Computed values

At the r2SCAN level, Ga8Ag3Ba3 [Immm] shows an absorption of a small sphere in water (400 to 700 nm) of 12 μm²/μm³ and an absorption of a small sphere in water (700 to 1350 nm) of 4.7 μm²/μm³.